Formula  Case  Theory  Remark  Isotropic ²⁵Mg hyperfine coupling a [MHz]  Axial ²⁵Mg hyperfine coupling b (A∥ = a + 2b) [MHz]
periclase (MgO)  Ni dopant on a Mg site (Ni_Mg), charge -1, spin 1/2, about D2h symmetry, nucleus: Mg with 6 O at 1.99 to 2.12 Å, 4.23 Å from the atom with the most spin, mean of 2 alike  HSE06  the isotropic part lacks core polarization  -0.53  -0.10